Within AM05, TiRuO4 [Cmmm, no. 65] is found to have a calculated electronic band gap of 0.0 eV.

Pb2GeSi9C12 [P3m1, no. 156] was studied in DFT (LDA), where its calculated electronic band gap equals 1.8 eV.

Within rSCAN, BaSrZrTiO6 [F-43m, no. 216] (remark: doubtful: it includes the strain energy of another functional's geometry) is found to have a formation energy referenced to the Fm-3m phases of Ba2ZrTiO6 and Sr2ZrTiO6 of 4.930 meV/atom.

TaW2(100) [Fmmm, no. 69] (4.8 Å thick film) was studied in DFT-PBEsol (remark: doubtful: the cells may differ in a second way, such as a distortion that only some of them made, so their differences needn't come from the stated change), where its density of states within about 0.2 eV of the Fermi energy equals 1.401 states/eV per atom.

CoCuSi2(100) [Pmn21, no. 31] (12.0 Å thick film) was studied in DFT (LDA), where its density of states within about 0.2 eV of the Fermi energy equals 0.470 states/eV per atom.

A neutral silicon vacancy (site 5 of 6) in Ti2TaNbSi8 [Cm, no. 8] (supercell size: 24 atoms) was studied in DFT-PBEsol, where its mean outward relaxation of the nearest neighbours around the defect equals -0.073 Å and its largest displacement of a host atom equals 0.274 Å.

Within r2SCANh, the (11-20) surface of ZnGeN2 [R3m] (8.1 Å film) is found to have a conduction band minimum below the vacuum level of 4.8 eV.

Within DFT-PBEsol, scheelite-type zirconium silicate(001) (10.5 Å thick film) is found to have a calculated electronic band gap of 4.1 eV. Experimentally, bulk ZrSiO4 (body-centred tetragonal, I41/amd) has a band gap of 6.5 eV (approximate).

Pd2GeSi(010) [Pmc21, no. 26] (12.6 Å thick film) was studied in DFT-PBE (remark: doubtful), where its density of states within about 0.2 eV of the Fermi energy equals 0.388 states/eV per atom.

Within DFT-PBE, the (101) surface of Zr2Ni [I4/mcm] (8.0 Å film) is found to have a work function of 2.9 eV.

Within SevenNet-0 (machine-learned potential), Ba2ReGeO6 [P-3m1, no. 164] is found to have a G_VRH of 14.10 GPa, an isotropic Young's modulus in the Voigt–Reuss–Hill (VRH) scheme of 39.75 GPa and a highest phonon frequency at q = 0 for the cell used in the calculation of 635.3 cm-1.

A-lanthanum oxide (with +1.5% equibiaxial strain applied parallel to (0001)) was studied in hybrid DFT (HSE06), where its calculated maximum gap around the Fermi energy equals 5.164 eV and its calculated HOMO-LUMO energy gap ΔE_HL equals 5.164 eV. Experimentally, unstrained La2O3 (P-3m1) has a band gap of 5.4 eV.